Calculations on HgCd4O5 in C2/m, monoclinic with r2SCAN yield a states at the Fermi level per eV per atom of its element (Hg 5d) of 0.037, a states at the Fermi level per eV per atom of its element (Cd 4d) of 0.011 and a states at the Fermi level per eV per atom of its element (O 2p) of 0.085.